{"formula": "dissociation of adsorbed CH2CH(CH2)OH into adsorbed CH2C(CH2)OH and H on Ir(111)", "xc": "rev-vdW-DF2", "remark": "not checked against measurements", "reaction energy relative to isolated adsorbed species, without coadsorbate interactions [eV]": -0.20}
{"formula": "Ti_2 cluster on monolayer WS2", "case": "lowest-lying isomer found, unreacted with the support", "xc": "r2SCAN+rVV10", "remark": "this method missed its lab check; rests on an intact structure that is metastable against reacting with the surface", "energy gain per atom on clustering of isolated adatoms (positive if clustering is favorable) [eV]": 0.57, "E_detach (one atom to an isolated adatom) [eV]": 1.14, "energy per atom relative to the bulk metal [eV]": 2.45, "Eb = (E_slab + n E_atom − E_cluster/slab)/n [eV]": 2.43}
{"formula": "adsorbed CH3CH(CH3)O on Mo(110)", "xc": "r2SCAN+rVV10//rev-vdW-DF2", "remark": "the same calculation in rev-vdW-DF2 missed its lab check", "formation energy relative to CH4(g), H2O(g) and H2(g) [eV]": 0.29}
{"formula": "tetragonal SrTiO3", "sg": "I4/mcm", "case": "Y atom occupying a Ti lattice site (YTi), charge -1, atom: Sr with 12 O at 2.60 to 2.99 Å, 3.4 Å from the defect", "xc": "DFT (r2SCAN)", "ground-state Bader charge of Sr [e]": 1.62, "change in Sr Bader charge relative to the perfect crystal [e]": -0.01}
{"formula": "Sn-doped GaAs (F-43m, 3.4×10²⁰ cm⁻³, 1.56% of Ga sites substituted)", "case": "periodically repeated neutral dopants, lattice constants fixed at the undoped r2SCAN values, no SOC", "xc": "TASK on r2SCAN geometries", "remark": "the same calculation in HSE06 missed its lab check", "computed band gap change of the undoped host at the same electron concentration in a jellium background [eV]": -0.006}
{"formula": "3C-SiC", "sg": "F-43m", "case": "In on Si's site, charge -1, no free-carrier scattering, 1e20 defects/cm³, 300 K, relaxation-time approximation", "xc": "r2SCAN + T-matrix and Boltzmann transport", "remark": "this method missed its lab check on dopants that give free carriers; the defect's scattering is probably a little low; may not be converged in the phonon mesh", "frequency below which phonons carry 50% of the heat [THz]": 2.6, "phonon MFP at 50% thermal conductivity accumulation [nm]": 700}
{"formula": "hydroxylated m-ZrO2(-111) with 4.5 × 10¹⁴ bridging OH/cm²", "case": "reaction C4H12NSi* + H2O → C4H13NOSi + H* at a full inhibitor layer of bis(dimethylamino)dimethylsilane (bound by SiMe2(NMe2)2 + H* → SiC4H12N* + C2H7N; 2.3 per nm²), 1.33 nm² of surface per supercell", "xc": "rev-vdW-DF2//r2SCAN+rVV10", "remark": "r2SCAN+rVV10 missed its lab check on layers' densities and losses; a higher saddle may lie on the way", "reaction barrier from the adsorbed state [eV]": 1.36, "apparent activation energy relative to the separated reactants [eV]": 0.47}
{"formula": "reaction SiO* → O* + Si* on Si-terminated MnP-type RhSi(011) (axes b < a < c)", "xc": "harmonic transition-state theory on optB88-vdW//rev-vdW-DF2", "remark": "the same calculation in rev-vdW-DF2 missed its lab check on barriers", "base-10 logarithm of the forward reaction rate constant in s⁻¹ at 200 °C": -0.1, "base-10 logarithm of the forward reaction rate constant in s⁻¹ at 300 °C": 2.2, "base-10 logarithm of the forward reaction rate constant in s⁻¹ at 400 °C": 3.9, "log10 of the reverse reaction rate per site in s⁻¹ at unit coverages and 300 °C": 12.7, "log10 of the fraction of gas-phase collisions with the surface that lead to reaction at 300 °C": 0.0}
{"formula": "amorphous HfO2 surface with an OH density of 6.7 nm⁻²", "case": "H2O adsorbed on a full inhibitor layer of bis(dimethylamino)dimethylsilane (bound by SiMe2(NMe2)2 + H* → SiC4H12N* + C2H7N; 1.7 per nm²), 1.19 nm² of surface per supercell", "xc": "ωB97M-V//r2SCAN+rVV10", "remark": "r2SCAN+rVV10 missed its lab check on layers' densities and losses; one patch of a glass that a learned potential made", "molecular E_ads, negative for exothermic adsorption [eV]": -0.58}
{"formula": "gas-phase dissociative electron attachment e⁻ + IrCp(cod) → Ir(cod) + Cp⁻", "case": "cod: 1,5-cyclooctadiene", "xc": "ωB97M-V//ωB97X-D3(BJ)", "remark": "not checked against measurements", "thermochemical threshold at 0 K [eV]": 3.28}
{"formula": "WSi2", "sg": "I4/mmm", "case": "N replacing Si at a stacking fault with (110) fault plane, R = 1/4[1-11]", "xc": "RPBE on r2SCAN geometries", "remark": "not checked against measurements; a lower structure may be missing", "segregation energy at the site closest to the fault plane (negative = bound) [eV]": -0.747}
{"formula": "a shorted capacitor of polar (Pca21) Hf0.5Zr0.5O2 (001) between W(110) electrodes", "case": "8 cation planes thick, ordered alloy, bcc W strained to fit the film, abrupt single-domain model, polarization counted from cubic fluorite, with 1/2 N added for each outermost cation at its top interface, polarized away from the top interface", "xc": "r2SCAN+rVV10", "remark": "not checked against measurements", "shift in the top-electrode electron injection barrier, referenced to the stoichiometric interface [eV]": 0.17}
{"formula": "Ge (Fd-3m) with Te on 0.781% of the Ge sites (3.4×10²⁰ cm⁻³)", "case": "periodic array of neutral dopants, at the undoped r2SCAN lattice, no spin-orbit coupling, conduction band edge taken at L", "xc": "HSE06 on r2SCAN geometries", "remark": "this method missed its lab check; the band edge that is followed isn't the host's outermost in this method; dopant states pin the Fermi level, so the carrier count is an estimate", "computed doping-induced band gap change between the host-like band edges [eV]": -0.050}
{"formula": "the aqueous cleavage of the Si-N bond of Si(NH2)2F-NHSiH3 (a cluster model of silicon nitride) by H3PO4", "case": "1 further explicit water, etchant at 1 mol/L, associative path", "xc": "ωB97M-V/SMD//B3LYP-D4", "remark": "this method missed its lab check", "relative electronic energy of intermediate 3 (adduct, separated reactants as zero) [kJ mol⁻¹]": -149.5, "electronic energy of the 4th TS (H is transferred) minus the sum of the electronic energies of the isolated reactants [kJ mol⁻¹]": -150.9, "electronic energy change from the separate reactants to the fourth intermediate (adduct) [kJ mol⁻¹]": -164.4, "electronic energy of the fifth transition state relative to the separated reactants (H transfer) [kJ/mol]": -160.3, "ΔE_elec(separated reactants → adduct IM5) [kJ mol⁻¹]": -193.4, "electronic energy of the sixth transition state relative to the separated reactants (Si-N breaks) [kJ/mol]": -149.4}
{"formula": "bare Cu(111) slab", "case": "reaction Hf(MeCp)2Me(OMe) → Hf(MeCp)2(OMe)* + Me* (Hf(MeCp)2Me(OMe) = methoxo(methyl)bis(methylcyclopentadienyl)hafnium) at a full inhibitor layer of 3-hexyne (bound by hexyne → C6H9* + ½ H2; 2.7 per nm²), 1.48 nm² of surface per supercell", "xc": "r2SCAN+rVV10", "remark": "an unconfirmed saddle; the inhibitors move aside, over an unknown barrier", "Bader charge on the reacting Cu atom in the transition state [e]": 0.35, "Bader charge on the reacting Hf atom in the transition state [e]": 2.09, "Bader charge on the reacting C atom in the transition state [e]": -0.30}
{"formula": "B-Ta2O5", "sg": "C2/c", "case": "Mo on Ta's site, with the pure elements as reservoirs", "xc": "r2SCAN with HSE06 band edges", "remark": "not checked against measurements", "E_form (EF at midgap) [eV]": 3.27, "thermodynamically stable charge state at EF = E_VBM + Eg/2 [e]": 1}